Task: estimate the r²SCAN+rVV10 result for vanadium disulfide (space group R3̄m, rhombohedral).
Answer: maximum local moment m_max 1.45 μ_B, μ_0M_s 0.17 T and energy advantage of parallel spin alignment over the best alternative arrangement 2 meV per magnetic atom